PET-OMat-S+D3(BJ) (machine-learned potential) run on HfPtSe4 [P2/m], -1% (100) biaxial strain finished: volume = 22 Å³/atom
GGA-PBE run on TiVO4 [I-4m2], at 4 GPa finished: density of states within about 0.2 eV of the Fermi level = 0.508 states/eV per atom, spin polarisation near the Fermi level = 96.04 %, largest spin moment on one atom = 1.096 μB